First-principles data

With r2SCAN+U, we obtain for Mo2PuLi2O10 [No. 2] a net spin moment of 0.1 μ_B/atom. Calculations on MoNb9O25 [No. 5] with r2SCAN+U yield a plasma energy of 0.56 eV, a square root of the mean-square Fermi velocity of 1.00 ×10⁵ m/s, a ρ·λ of 208 ×10⁻¹⁶ Ω m², an ωp,min of 0.38 eV, a plasma frequency along the direction where it is highest of 0.81 eV and a figure of merit ρλ along the optimal transport axis of 119 ×10⁻¹⁶ Ω m².